Calculated properties

DFT (PBEsol) gives a neutral P-on-Cu antisite in ScCu4P2 (P42/mnm) (28-atom cell) a density of states within about 0.4 eV of the Fermi level of 0.257 states/eV per atom.
DFT (PBEsol) gives a (100)-oriented surface of PbSnO3 (C2/m) (film thickness 18.8 Å) a surface energy of 0.34 J/m2.
DD-r2SCANH gives a neutral native S interstitial (S_i) in ordered Mg0.5Hg0.5S (I-42d) (40-atom simulation cell) a calculated widest gap near the Fermi level of 2.415 eV and a calculated gap between filled and empty levels of 2.415 eV.
r2SCAN+SOC predicts that the neutral As vacancy (VAs) in BaCuAs (P6_3/mmc) (24-atom supercell, referenced to the pure elements) has a formation energy of 3.82 eV.
r2SCAN meta-GGA gives YScN2 (P2/m) a lattice constant a of 5.775 Å, a lattice constant b of 3.327 Å and a lattice constant c of 8.144 Å.
DFT (PBEsol) predicts that a Ru atom occupying an In lattice site (RuIn) in InGaS3 (P6_1) (1 out of 6) (remark: doubtful) has a substitution energy of 1.89 eV.
rVV10 predicts that a sheet of Ga2Te5 (C2/m) (1 layer) has an ionization potential of 5.06 eV.
MS1 predicts that Co3NiAl4 (P4/mmm) has a density of states within about 0.4 eV of the Fermi level of 0.337 states/eV per atom, a spin polarisation near the Fermi level of 23.04 % and a largest spin moment on one atom of 0.554 μB.
r2SCAN meta-GGA gives a (11-20) surface slab of BaAuSn (thickness ≈ 12 Å, Ge substituted for the outermost Sn) a work function of 3.25 eV.
HSE06 hybrid DFT gives the (110) surface of MoGeO4 (I41md) (6.8 Å film) a calculated smallest direct gap of 1.971 eV and a largest spin moment on one atom of 0.000 μB.
r2SCAN+D3(BJ) gives a 2D sheet of ZrSe2 (R-3m) (1L) a hole mass (harmonic mean over directions) of 0.201 m_e.
HSEsol gives CoNi5 (Cmmm) a magnetic moment of 0.99 μB/atom.
r2SCAN meta-GGA predicts that the (110) surface of Hf3Mn2Ir (P4/mmm) (8.9 Å film) (remark: doubtful: it includes the strain energy of another functional's geometry) has a surface energy of 1.84 J/m2.
r2SCAN meta-GGA gives a neutral C interstitial defect (C_i) in Ca2In8Ga (P4/mmm) (33-atom simulation cell) a density of states within about 0.4 eV of the Fermi level of 0.417 states/eV per atom.
HSE06 hybrid DFT gives a (110)-oriented surface of Ru4Rh5 (I4/mmm) (film thickness 11.3 Å) (remark: doubtful: it includes the strain energy of another functional's geometry) a surface energy of 3.51 J/m2.
MS1 gives a (100)-oriented surface of W2RuNi (I4/mmm) (film thickness 3.8 Å) a density of states within about 0.2 eV of the Fermi level of 1.049 states/eV per atom.